First-principles data

Q: What does DFT-r2SCAN give for LiRhIn2 (110) (Fm-3m, cubic)?
A: The E_surf is 0.95 J m-2.

Task: estimate the DFT-r2SCAN result for ScAuAl (30-34) (P-62c, hexagonal).
Answer: E_surf 1.50 J m-2